Simulation summary

## YbRu3B2 [P6/mmm]
DFT-r2SCAN results
dNN(Ru–B): 2.17 Å
nearest-neighbour Yb–Yb distance: 2.98 Å

## hexagonal La3FeGaS7 [P63]
DFT-r2SCAN results
dNN(Ga–S): 2.24 Å
dNN(Fe–S): 2.52 Å
dNN(La–S): 2.88 Å

## rhombohedral CaBiO3 [R3]
DFT-r2SCAN results
dNN(Bi–O): 2.08 Å
dNN(Ca–O): 2.30 Å

## rhombohedral Sr2PdZn [R3m]
r2SCAN+rVV10 results
dNN(Pd–Zn): 2.54 Å
dNN(Sr–Pd): 3.25 Å
dNN(Sr–Zn): 3.25 Å

## tetragonal CaCrSi4O10 [P4/ncc]
r2SCAN+U results
dNN(Si–O): 1.59 Å
dNN(Cr–O): 2.00 Å
dNN(Ca–O): 2.35 Å

## Mg2Co2AgZn5 [P4/mbm]
DFT-r2SCAN results
dNN(Co–Zn): 2.38 Å
dNN(Mg–Co): 2.58 Å
dNN(Ag–Zn): 2.78 Å

## monoclinic Nb2P4O15 [P21]
DFT-r2SCAN results
dNN(P–O): 1.47 Å
dNN(Nb–O): 1.69 Å

## monoclinic InGa2PaCl8 [P2/m]
r2SCAN+rVV10 results
dNN(Pa–Cl): 2.52 Å
dNN(Ga–Cl): 2.62 Å
dNN(In–Cl): 3.12 Å

## monoclinic NpCl3F [C2/m]
r2SCAN+rVV10 results
dNN(Np–F): 2.00 Å
dNN(Np–Cl): 2.68 Å

## Cu2NiSiO5 [C2/m]
r2SCAN+U results
dNN(Si–O): 1.61 Å
dNN(Cu–O): 1.88 Å
dNN(Ni–O): 2.04 Å

## cubic ordered In0.75Al0.25As [P-43m]
r2SCAN+rVV10 results
dNN(Al–As): 2.47 Å
dNN(In–As): 2.63 Å

## gamma-Bi2Sn2O7
DFT-r2SCAN results
dNN(Sn–O): 2.07 Å
dNN(Bi–O): 2.30 Å